compound; space group; case; theory; remark; result
Cd4HgSeTe4; Cm; -; MACE-MPA-0 (machine-learned potential); without LO-TO splitting; highest Γ-point phonon frequency 166 1/cm
TlKO2; R-3m; (11-20) facet, 6.9 Å slab; GGA-PBEsol; -; E_surf 0.62 J/m²
Cr2ScYO8; I-4m2; (100) facet, 6.9 Å slab; r²SCAN; -; calculated band gap 0.22 eV
FeGdSi; P4/nmm; indium dopant on a silicon site (In_Si), 1 of 8 replaced; r²SCAN; doubtful: it relaxed to a cell whose proportions differ from the given one's by over 8%; "electronic DOS in a window of about ±0.4 eV centered on the Fermi energy 0.660 states/eV per atom; spin polarization near EF 12.64 %; total magnetization of the cell 63.3 μB; largest on-site spin moment 7.406 μB"
Ga2Ru3V3; R3m; (11-20) facet, 6.3 Å slab; PET-OMAD-S (machine-learned potential); -; E_surf 2.35 J/m²
IrCs3H6; Fm-3m; (110) facet, 12.7 Å slab; TM; -; ionization energy 3.01 eV
Ca4Sr2Ba; P3m1; -; HSE; -; electronic DOS in a window of about ±0.4 eV centered on the Fermi energy 1.035 states/eV per atom
Ti6BP2; P-62m; -; LDA; -; electronic DOS in a window of about ±0.4 eV centered on the Fermi energy 0.511 states/eV per atom
Ga2RuSc6; P-62m; (10-10) facet, 19.8 Å slab; r²SCAN; -; vacuum work function 3.31 eV
MgCaSrPSb; Cmc2_1; neutral vacancy on the strontium sublattice (V_Sr), supercell size: 30 atoms, reference: pure elements; HSE; doubtful: it includes the strain energy of another functional's geometry; energy of formation 4.96 eV
InZrSc; P6_3/mmc; (10-10) facet, 4.3 Å slab; rev-vdW-DF2; doubtful: the cells may differ in a second way, such as a distortion that only some of them made, so their differences needn't come from the stated change; electronic DOS in a window of about ±0.2 eV centered on the Fermi energy 1.755 states/eV per atom
Ti4TaV3C4; R3m; neutral V vacancy, 24-atom cell; r²SCAN+SOC; -; electronic DOS in a window of about ±0.4 eV centered on the Fermi energy 0.652 states/eV per atom
Au8Ag3Al2; Cmmm; -; MACE-MPA-0 (machine-learned potential); -; "Voigt–Reuss–Hill shear modulus 13.17 GPa; Young's modulus (Voigt–Reuss–Hill average) 37.19 GPa; Poisson's ratio νH in the Hill approximation 0.412; longitudinal sound velocity vl (polycrystalline) 2.590 km s⁻¹; shear sound speed (polycrystalline) 1.003 km s⁻¹; Debye temperature ΘD from the average sound velocity 126.8 K"
thortveitite-type Sc2Ge2O7; C2/m; P substituting for O (site 2 of 3), 1 in 21; HSE; -; "length of lattice vector a 6.514 angstrom; lattice constant b 8.885 angstrom; c-axis length 5.002 angstrom; mean separation between the doped site and its nearest neighbour (NN) 2.147 angstrom; ΔV/V (per-atom volumes) 3.845 %"
VTi3Te8; R-3m; sheet, N = 2 layers; r²SCAN+D3(BJ); -; cleavage energy 0.41 J/m²
Ca2GeP2; Cmc2_1; -; PBE0-1/3+SOC; -; "calculated widest gap in the density of states around EF 1.609 eV; calculated ε(lowest unoccupied) − ε(highest occupied) 1.609 eV"
GaCdSbTe; R3m; (11-20) facet, 8.8 Å slab; HSE; -; calculated band gap 1.76 eV
SbSeCl; P21/m; sheet, 3 layers; rVV10; -; cleavage energy 0.32 J/m²
TlK2AsCl6; R3; -; r²SCAN; -; "length of lattice vector a 7.554 angstrom; c-axis length 19.02 angstrom"
CuRh2Mg3; P4/mmm; -; PET-OMAD-S (machine-learned potential); -; mean atomic volume 14.7 A^3/atom
TiNb2Mo3; P4/mmm; (110) surface, 9.0 Å film; r²SCAN; -; "average nearest-neighbor distance ⟨dNN⟩ 2.681 angstrom; height difference between the highest and lowest nuclei in the film 6.706 angstrom; minimum atomic pair distance r_min 2.615 angstrom"
MgCsBr3; P6_3/mmc; (10-10) facet, 13.1 Å slab; GGA-PBEsol; -; E_vac − E_CBM 1.59 eV
Sr5RhAg2; P-1; Au substituting for Rh, 1 in 4; HSE; -; electronic DOS in a window of about ±0.4 eV centered on the Fermi energy 0.542 states/eV per atom
KOsOCl4; -; Rb at the K position in a sheet, 1 in 4; HSE; doubtful: this k-mesh is coarse for a metal; vacuum work function 7.26 eV
Fe2La2P2N; C2/m; (110) facet, 10.4 Å slab; HSE; doubtful: it includes the strain energy of another functional's geometry; E_surf 1.20 J/m²
CaSrGe; P31m; barium dopant on a strontium site (Ba_Sr), 1 of 9 replaced; SevenNet-l3i5 (machine-learned potential); -; substitution energy E_sub 0.09 eV
Ru4VHf5; P4/mmm; -; HISS; "not the ground state; doubtful"; calculated band gap 0.00 eV
ZnAs2F12; P-1; sheet, layer number N = 1; rVV10; -; me* 0.79 m_0
Ga6NiLa2; Fm-3m; (110) facet, 12.5 Å slab; HSE; doubtful: it includes the strain energy of another functional's geometry; E_surf 1.11 J/m²
HfB2; -; (10-11) film, approximately 15 Å thick, with Zr on the outermost Hf sites; GGA-PBEsol; -; electronic DOS in a window of about ±0.2 eV centered on the Fermi energy 0.187 states/eV per atom
VMnRbCl6; P312; (11-20) facet, 12.6 Å slab; HSE; -; net magnetization 0.78 Bohr magnetons per atom
TiIrZn2; P21/m; (010) surface, 8.5 Å film; r²SCAN; -; electronic DOS in a window of about ±0.2 eV centered on the Fermi energy 0.585 states/eV per atom